the gas-phase ion-pair formation e⁻ + BH2(NMe3) → BH(NMe3)⁺ + H⁻ + e⁻ / r2SCAN-D4//ωB97X-D3(BJ) (remark: not checked against measurements) / 0 K thermochemical threshold energy 9.11 eV
gas-phase ion-pair formation e⁻ + CuCl(NMe3) → Cu(NMe3)⁺ + Cl⁻ + e⁻ / ωB97M-V//ωB97X-D3(BJ) (remark: not checked against measurements) / 0 K thermochemical threshold energy 6.91 eV
EI fragmentation Mo(CO)3(NH3) + e⁻ → [NH3]⁺ + Mo(CO)3 + 2e⁻ (gas phase) / PBE0-D3(BJ)//ωB97X-D3(BJ) (remark: not checked against measurements) / 0 K thermochemical threshold energy 11.31 eV
reaction CoBr(CO)2(g) + e⁻ → Co(CO)2⁺(g) + Br(g) + 2e⁻ / CCSD(T)//ωB97X-D3(BJ) (remark: not checked against measurements) / 0 K thermochemical threshold energy 10.27 eV
electron-induced loss of a singly charged bromine cation from gas-phase PbBr3 leaving neutral PbBr2 and 2 free electrons / B2GP-PLYP-D3(BJ)//ωB97X-D3(BJ) (remark: not checked against measurements) / 0 K thermochemical threshold energy 12.49 eV
the gas-phase dissociative electron attachment e⁻ + MoOCl(OMe) → MoOCl + OCH3⁻ / r2SCAN-D4//ωB97X-D3(BJ) (remark: not checked against measurements) / 0 K thermochemical threshold energy 2.61 eV
the gas-phase ion-pair formation e⁻ + Hhfac → CF3C(OH)CC(O)CF3⁺ (rearranged) + H⁻ + e⁻, parent molecule: hexafluoroacetylacetone (enol) / r2SCAN-D4//ωB97X-D3(BJ) (remark: not checked against measurements) / 0 K thermochemical threshold energy 13.63 eV
the gas-phase dissociative electron attachment e⁻ + GeMe3(CF3) → GeMe2(CF3) + CH3⁻ / B2GP-PLYP-D3(BJ)//ωB97X-D3(BJ) (remark: not checked against measurements) / 0 K thermochemical threshold energy 3.50 eV